Calculated properties

Q: What does vdW-DF-C09 give for Cu₃GaSc₂O₆ in #12?
A: The ScCuO₂–GaCuO₂ mixing energy (R-3m endmembers as reference) is 29.87 meV atom⁻¹.